DFT results

We ran PBEsol on HSE06 geometries on a Mg$_\text{Zr}$-Ta$_\text{Zr}$ pair in monoclinic zirconium oxide (P2$_{1}$/c) (charge -2, spin 1/2, about C1 symmetry, nucleus: Zr with 7 O at 2.06 to 2.28 Å, 3.45 Å from the atom with the most spin) (remark: hardly checked against measurements for such a metal; the isotropic part lacks core polarization) and found that its ⁹¹Zr dipolar hyperfine term T (A∥ = a$_{iso}$ + 2T) is 0.73 MHz. We ran RPBE on Pd_2 cluster on the clean ZrN(100) surface (lowest form found, unreacted with the surface) (remark: the same calculation in r2SCAN+rVV10 missed its lab check; this method wrongly makes the bulk metal magnetic) and found that its E$_{form}$ per atom (vs. bulk metal) is 0.50 eV. When a Ga atom (bonded to 5 O; 3.52 Å from the defect) at an O vacancy (charge 0; the missing O was bonded to 1 In, 2 Ga and 1 Zn; nearest metals Ga at 1.5 Å, Zn at 1.8 Å, In at 2.3 Å, Ga at 2.8 Å and Zn at 3.1 Å) in amorphous In-Ga-Zn-O (In:Ga:Zn = 1:4:1) is calculated with HSE06 on r2SCAN geometries (remark: such values missed their lab check; a learned potential made the glass), the ⁷¹Ga quadrupolar coupling constant C_Q is 12.5 MHz. When a bilayer of MoSiGeN4 (N-Si-N-Mo-N-Ge-N from the bottom) on WSi2N4 in AbBcBbA BcCaCcB stacking (sites lettered from the bottom, anions in capitals, strained to a common lattice) is calculated with optB86b-vdW (remark: not checked against measurements), the valence band edge referenced to the upper vacuum level is -5.649 eV and the CBM vs. vacuum (top surface) is -4.475 eV. We ran DD-RSH-CAM on B on La's site in rhombohedral LaAlO3 (R-3c) and found that its B–O nearest-neighbour bond length for charge +1 is 1.36 Å, its displacement of B from the lattice site in charge state +1 is 1.58 Å, its B–O nearest-neighbour bond length for charge 0 is 1.36 Å, its displacement of B from the lattice site in charge state 0 is 1.58 Å, its B–O nearest-neighbour bond length for charge -2 is 1.32 Å and its displacement of B from the lattice site in charge state -2 is 0.81 Å. When Al(CH3)2ClF adsorbed on Al-terminated D023-ZrAl3(110) is calculated with r2SCAN+rVV10//rev-vdW-DF2 (remark: the same calculation in rev-vdW-DF2 missed its lab check), the formation energy E$_{f}$ with respect to solid aluminum and gaseous CH$_{4}$, HCl, HF and H$_{2}$ is -3.47 eV. We ran r2SCAN+rVV10 on the reaction MeOH → OMe* + H* (dissociative adsorption) on bare GaN(10-10) (0.99 nm² cell) and found that its ZPE correction to the adsorption energy of the unreacted adsorbed state is 0.08 eV and its zero-point energy correction to the reaction energy from the separated reactants to the product is 0.04 eV. We ran PBEsol + Boltzmann transport on Pd3Be (Cmcm) (remark: the same calculation in r2SCAN missed its lab check) and found that its ρ$_{a}$(673 K), phonon-limited is 10.0 micro-ohm cm, its ρ$_{b}$(673 K), phonon-limited is 18.1 micro-ohm cm, its c-axis phonon-limited resistivity at 673 K is 23.1 micro-ohm cm and its ρ$_{ph}$,avg at 673 K (average over directions) is 15.1 micro-ohm cm. When the reaction Co(tmeda)(CH3)Cl* + H* → Co(tmeda)Cl* + CH4* on Co(0001) (tmeda: tetramethylethylenediamine) is calculated with harmonic transition-state theory on r2SCAN+rVV10//rev-vdW-DF2 (remark: the same calculation in rev-vdW-DF2 missed its lab check on barriers; a pose with a barely broken bond is lower; the barrier may be far too high, as the path may not begin at the reactant's lowest pose; only an estimate, as no saddle converged; further bonds break past the saddle), the log10 of the reverse rate constant in s⁻¹ at 300 °C, per site at unit coverages is -5.5. We ran r2SCAN-D4/SMD//B3LYP-D4 on aqueous-phase Si–N bond cleavage by H2O in the silicon nitride model cluster Si(OH)$_{3}$-NHSiH$_{3}$ (2 further explicit waters, in pure water, associative path) (remark: this method missed its lab check) and found that its G(reactant complex) − G(separated reactants) at 25 °C is 8.2 kJ/mol, its first transition-state Gibbs energy referenced to infinitely separated reactants (silicon–oxygen bond formation and 2 hydrogen transfers, 25 °C) is 73.4 kJ/mol, its relative Gibbs energy of the intermediate adduct (25 °C, separated reactants taken as zero) is 19.4 kJ/mol, its G(TS2) − G(separated reactants) for the Si–N bond-breaking step at 25 °C is 22.7 kJ/mol and its ΔG$_{PC}$ relative to isolated reactants (T = 25 °C) is -28.2 kJ/mol. We ran HISS on V_O defect in the interface region of Si$_{4}$O$_{5}$N$_{2}$ on Si(001) (0.8 Å into the amorphous Si4O5N2 from interface 1, total charge 0, reaction: among the atoms of Si-Si + HF, a step that breaks F-H and forms Si-F and Si-H) (remark: one path at one site in one model; a more direct path may be much lower; an end point may not be fully relaxed; may include a change elsewhere in the stack; the climb out of an intermediate well exceeds this barrier; more than one step, with one saddle converged; not checked against measurements) and found that its E$_{TS}$ − E$_{IS}$ is 0.11 eV. When Au interstitial in a-Si$_{3}$N$_{4}$ (mean over cells' lowest sites) is calculated with DD-PBE0 on r2SCAN geometries (remark: not checked against measurements; a learned potential made the glass; the guest binds to a flaw of the glass in some cells; charge or spin leaves the guest in some cells), the (2+/+) level relative to the valence band maximum is 0.55 eV. When an O atom (bonded to 2 Ga and 1 Zn; 3.73 Å from the defect) at interstitial H (charge -1; as a hydroxyl; nearest metals Ga at 2.4 Å, Zn at 2.5 Å, Zn at 3.1 Å, Ga at 3.1 Å and Zn at 3.2 Å) in amorphous Ga-Zn oxide (Ga:Zn = 2:1) is calculated with HSE06 on r2SCAN geometries (remark: such values missed their lab check; a learned potential made the glass; it may ionize in a larger cell; metals trap two of the electrons), the ¹⁷O quadrupole coupling constant (C_Q) is 5.57 MHz. We ran HSE06 ΔSCF on r2SCAN geometries on an In atom (neighbours O at 2.02, 2.07, 2.09 and 2.13 Å; nearest metal In at 3.20 Å; 3.0 Å from the defect) at interstitial H (charge +1; as a hydroxyl; nearest metals Zn at 2.4 Å, In at 2.7 Å, In at 2.8 Å, In at 3.0 Å and In at 3.5 Å) in amorphous ternary oxide containing indium and zinc in a mole ratio of 5 to 1 (remark: not checked against measurements; a learned potential made the glass; without the cell's charged background, about 0.2 eV higher per unit of positive charge) and found that its In 3d chemical shift in binding energy, referenced to the average of all In sites in the defect-free film is 0.45 eV. We ran RPBE on C transport along the Σ9 (114) symmetric [1$\bar{1}$0]-tilt grain boundary in face-centered cubic Cu (remark: the same calculation in r2SCAN missed its lab check) and found that its segregation energy referenced to the solute's lowest-energy site in bulk Cu (negative values favor segregation) is -0.37 eV. When the reaction HI* → H* + I* on Mo(321) precovered with 6.3 I per nm² (1.11 nm² cell) is calculated with optB88-vdW//rev-vdW-DF2 (remark: the same calculation in rev-vdW-DF2 missed its lab check on clean surfaces' barriers; any barrier to entering the layer is left out), the TS energy vs. gas-phase reactant is -0.42 eV. When an antiparallel bilayer of CdI2-type ZnCl2 on PtS2 sliding from AbC AcB to AbC BaC stacking (sites lettered from the bottom, anions in capitals, strained to a common lattice) is calculated with LDA (remark: not checked against measurements), the lattice parameter a is 3.499 Å, the shift in the vacuum electrostatic potential step, Δ(V$_{above}$ − V$_{below}$) is -106.2 mV, the switchable vertical polarization in 2D (half the absolute difference in areal dipole density between the two states) is 0.470 pC/m, the sliding energy barrier from AbC BaC stacking is 12.28 meV per unit cell, the sliding barrier per unit area out of AbC BaC stacking is 1.159 meV/Å^2 and the sliding energy barrier from AbC AcB stacking is 11.97 meV per unit cell. We ran r²SCAN on sulfur hopping between interstitial positions in dinickel silicide (Pnma) (at the highest saddle for diffusion along [010], S next to 6 Ni and 3 Si, host Si displaced off the lattice sites) and found that its partial charge on sulfur from Bader analysis is -1.22 e and its Bader atomic volume of sulfur is 13.4 Å^3. When Vac$_\text{Zn}$ in sphalerite zinc telluride (in its lowest form at each charge) is calculated with HSEsol (remark: not checked against measurements), the diagonal component of the isotropic elastic dipole tensor, P$_{11}$ = P$_{22}$ = P$_{33}$ (charge state -2, E$_{F}$ at VBM, positive for lattice expansion) is -6.4 eV. When the elementary step SiH$_{2}$Cl$_{2}$* → SiHCl$_{2}$* + H* on the Si termination of Mo$_{3}$Si(110) at 17.0 nm⁻² O precoverage (1.35 nm² cell) is calculated with rev-vdW-DF2 (remark: this method missed its lab check on clean surfaces' barriers; the layer has a lower arrangement that the search missed; the barrier may be too high, as the path starts above the reactants' lowest state; the surface itself rearranges; counts from the reactant's rearranged layer; the top may be too high, as its layer is in a higher form than the reactant's; the search may have missed a lower arrangement of the layer; may include a further rebuilding of the surface; it binds differently on the clean surface), the transition-state destabilisation relative to the clean surface, both energies referenced to the gas (positive = less stable) is 7.23 eV. When the band of the antisymmetric N-C stretch of CH3 bonded to N (mixed with the rock of CH3 bonded to N; the lower in wavenumber of 2 such; one mode per cell) at the reacting site after the step SiMe3* → SiMe2* + Me* (earlier: SiMe3(NMe2) dissociates at its bond to NMe2) on bare Ir(111) (1.0 nm² cell) is calculated with rev-vdW-DF2 (remark: such values missed their lab check in r2SCAN+rVV10; the product may have lower forms), the harmonic normal-mode frequency is 983 1/cm. We ran HSE06+D3(BJ)//r2SCAN+rVV10 on an isolated Ta atom on a single MoSe$_{2}$ layer (remark: the same calculation in r2SCAN+rVV10 missed its lab check on metal adatoms; the adatom is metastable, as it's lower once it enters or rearranges the surface) and found that its adsorption energy relative to the free atom (negative = bound) is -2.520 eV. We ran r2SCAN+rVV10 on Be-Hf co-doped wurtzite AlN with 12.5% Be and 12.5% Hf on the cation sites (stress-free, one quasi-random Al36Be6Hf6N48 cell, uniform polarization reversal through the layered hexagonal structure) and found that its volume per cation site (TS) is 20.20 Å^3, its c/a at the transition state is 1.291 and its computed bandgap energy (at the transition state) is 1.82 eV. We ran rev-vdW-DF2//r2SCAN+rVV10 on the etch step (*O)2SiF2 + HF(g) + H2O(g) → (*O)SiF3 + *OH + H2O(g) (HF breaking the Si-O back bond, with H2O as the proton's relay) on α-quartz SiO$_{2}$(0001) at a coverage of 9.7 F nm⁻² (1.44 nm² cell) (remark: not checked against measurements; a state may be no true minimum) and found that its E(separated products) − E(separated reactants) is 0.06 eV. When Si on Hf's site next to Ti on Hf's site in monoclinic HfO2 (P21/c) (charge +1, spin 1/2, about C1 symmetry) is calculated with HSE06 (remark: a lower, rearranged state exists), the total hafnium spin population is -0.02 electrons, the total oxygen spin population is 1.03 electrons, the total silicon spin population is -0.01 electrons and the total titanium spin population is 0.00 electrons. We ran r²SCAN on decohesion at a (100) layer of aluminum atoms substituting for titanium in titanium mononitride (Fm$\bar{3}$m) (2.79 Al per nm² or 1 per 4 primitive cells of the plane, neutral cell, cut between atomic planes 2.12 Å apart, with Ti and N outermost on both sides, with Al on the relaxed surface after cleaving) and found that its electron work function (of the face with Al) is 2.81 eV. When an H atom (of a hydroxyl; nearest O at 0.986 and 1.80 Å; its O has Ga at 1.91 Å (which has 5 O), Ga at 1.96 Å (5 O)) at interstitial H (charge -1; as a hydroxyl; nearest metals Ga at 2.4 Å, Ga at 2.5 Å, Ga at 2.5 Å, Ga at 2.7 Å and Ga at 2.8 Å) in amorphous In-Ga oxide (In:Ga = 1:5) is calculated with HSE06 on r2SCAN geometries (remark: such values missed their lab check, which had only other elements; a learned potential made the glass; metals trap two of the electrons, and in HSE06 such forms are almost never as stable as charge +1), the electric quadrupole coupling constant C_Q of the ²H nucleus is 0.225 MHz and the EFG asymmetry parameter η is 0.07. We ran PBE0-D3(BJ) on r2SCAN+rVV10 geometries on the reaction Hf-O + HBr → Hf-Br + H-O of one molecule with one Hf-O bond in vitreous HfSiO$_{4}$ (at one 2.11 Å bond picked as typical, with the attacked Hf bonded to 6 O, and the leaving O to 1 Si and 2 Hf at angles of 92° and 135° to the bond) (remark: the same calculation in r2SCAN+rVV10 missed its lab check on reaction energies; a learned potential made the glass; other bonds change too; the search is unsure in glasses with a metal; the attacked bond doesn't fully break) and found that its reaction energy relative to the gas-phase molecule and the pristine glass (negative = exothermic) is 1.06 eV. We ran LAK ΔSCF on r2SCAN geometries on an O atom (neighbours Ga at 1.89 Å (which has 4 O), Zn at 2.02 Å (4 O), In at 2.24 Å (6 O), In at 2.35 Å (5 O); 3.54 Å from the defect) at an O vacancy with one H 3.7 Å away (charge +1; as H on metal; the missing O was bonded to 3 In and 1 Zn; the metals nearest to the vacant site are Zn at 1.6 Å, In at 2.1 Å, In at 2.6 Å, Zn at 3.0 Å and In at 3.0 Å) in amorphous In-Ga-Zn-O (In:Ga:Zn = 5:1:3) (remark: not checked against measurements; a learned potential made the glass; without the cell's charged background, about 0.2 eV higher per unit of positive charge) and found that its O 1s chemical shift in binding energy, referenced to the average of all O sites in the defect-free film is 0.10 eV. When PH$_{3}$/Nb(110), clean surface (coverage 0.81 per nm², reacted: split into P (on Nb) and 3 × H (on Nb), 3 P-H bonds opened) is calculated with vdW-DF2 (remark: the same calculation in r2SCAN+rVV10 missed its lab check; other products may be lower), the energy of reactive adsorption from the gas phase, negative for exothermic adsorption is -3.48 eV. When an ordered monolayer of the carboxylic acid C7H6O2 (R-COOH → RCOO* + H*, R = phenyl, H* on a surface anion) on clean AlN(10$\bar{1}$0) surface (4.32 molecules per nm², 2 per cell) is calculated with BEEF-vdW on rev-vdW-DF2 geometries (remark: not checked against measurements), the ΔE$_{rxn}$ per molecule (vs uncoated surface + gas, negative if favourable) is -4.10 eV. When an O atom (bonded to 4 In at 2.08 to 2.44 Å) in amorphous ternary oxide containing indium and zinc in a mole ratio of 1 to 1 (defect-free, quenched sample 7) is calculated with LAK on r2SCAN geometries (remark: such values missed their lab check; a learned potential made the glass), the ¹⁷O quadrupole coupling constant (C_Q) is -1.98 MHz.